## CH3CCH adsorbate on Al/Cu-terminated η2-CuAl(001) slab (axes b < c < a)
rev-vdW-DF2 results
shortest bond from adsorbate C to surface Al: 1.99 Å
longest C-H bond length within the adsorbate: 1.11 Å
longest C-C bond length within the adsorbate: 1.51 Å

## CH3CCHC(CH3)O surface species on a Ni2Al3(10-11) slab with aluminum termination
rev-vdW-DF2 results
shortest bond from adsorbate C to surface Al: 1.99 Å
shortest bond from adsorbate O to surface Al: 1.82 Å
longest C-C bond length within the adsorbate: 1.54 Å
C-O bond length within the adsorbate: 1.31 Å

## CH3C(CH2)NCHCHN adsorbed on Al-terminated NiAl(100)
rev-vdW-DF2 results
shortest bond from adsorbate C to surface Al: 2.02 Å
shortest bond from adsorbate N to surface Al: 1.86 Å
longest C-C bond length within the adsorbate: 1.53 Å
longest C-N bond length within the adsorbate: 1.55 Å

## C2H5 adsorbed on the Al/Cu-terminated (101) surface of θ-CuAl2
rev-vdW-DF2 results
shortest bond from adsorbate C to surface Al: 2.01 Å
longest C-H bond length within the adsorbate: 1.11 Å
C-C bond length within the adsorbate: 1.53 Å